Simulation summary

B2O4V (space group C2/c, No. 15) / r²SCAN+U / number of 3d electrons per vanadium atom in filled states: 3.5 / DOS-weighted average of E − E_VBM over occupied V 3d states: -0.90 eV / number of 2p electrons per boron atom in filled states: 1.0 / DOS-weighted average of E − E_VBM over occupied B 2p states: -8.12 eV / number of 2p electrons per oxygen atom in filled states: 4.9 / DOS-weighted average of E − E_VBM over occupied O 2p states: -6.10 eV
Cu2MnGaS4 (space group I-42m) / r2SCAN / number of 3d electrons per copper atom in filled states: 9.6 / mean energy of the filled copper 3d states measured from the Fermi level: -2.11 eV / number of 3d electrons per manganese atom in filled states: 5.3 / mean energy of the filled manganese 3d states measured from the Fermi level: -2.97 eV / number of 4s electrons per gallium atom in filled states: 1.0 / mean energy of the filled gallium 4s states measured from the Fermi level: -8.51 eV
Li2NiPdH6 (space group Fm-3m) / r2SCAN / number of 3d electrons per nickel atom in filled states: 8.9 / mean energy of the filled nickel 3d states measured from the Fermi level: -2.68 eV / number of 4d electrons per palladium atom in filled states: 9.3 / mean energy of the filled palladium 4d states measured from the Fermi level: -4.13 eV / number of 1s electrons per hydrogen atom in filled states: 1.3 / mean energy of the filled hydrogen 1s states measured from the Fermi level: -5.90 eV
Al2Cu2NiPdZr2 (space group P-4m2, No. 115) / r2SCAN / number of 4d electrons per zirconium atom in filled states: 3.3 / mean energy of the filled zirconium 4d states measured from the Fermi level: -2.57 eV / number of 3d electrons per nickel atom in filled states: 8.8 / mean energy of the filled nickel 3d states measured from the Fermi level: -1.96 eV / number of 4d electrons per palladium atom in filled states: 9.2 / mean energy of the filled palladium 4d states measured from the Fermi level: -3.84 eV